Simulation summary

r²SCAN gives a neutral N-site vacancy (V(N)) (site 2 of 3) in monoclinic Hf₆N₅ (C2/m) (33 atoms per supercell) a DOS near EF (about ±0.4 eV) of 0.351 states/eV per atom.
r2SCAN+SOC predicts that the (11-20) surface of V4InC2Sb (P-6m2) (6.1 Å film) has a DOS near EF (about ±0.2 eV) of 0.788 states/eV per atom.
HSE06 gives the (100) surface of YMnPdSi2 (I-4m2) (6.0 Å film) a DOS near EF (about ±0.2 eV) of 0.388 states/eV per atom, a near-EF spin polarization of -0.20 % and a largest single-site spin moment (m_max) of 4.170 μB.
vdW-DF3-opt1 predicts that an Al-for-Zn substitution (Al(Zn)) (next to 3 In and 6 La) in trigonal InZnLa (P31m) (1/9 substitution) has a DOS near EF (about ±0.4 eV) of 0.690 states/eV per atom.
PET-MAD-S 1.6 (machine-learned potential) predicts that cubic Ca₄PoTe₃ (Pm3̄m) has an atomic volume of 33.1 Å3/atom.
HSE06 predicts that a neutral O-site vacancy (V(O)) in hexagonal lanthanum scandate (P6̄m2) (45-atom cell, μi = μi(pure element)) (remark: doubtful: it includes the strain energy of another functional's geometry) has a ΔEf of 5.83 eV.
PBEsol gives tetragonal Cu₂Pt₃Mo (P4/mmm) an atomic volume of 13.8 Å3/atom.
HSE06 predicts that monoclinic AlGa₃In₃Sb₇ (Cm) has a calculated widest gap in the density of states around EF of 0.318 eV and a calculated occupied-unoccupied gap of 0.318 eV.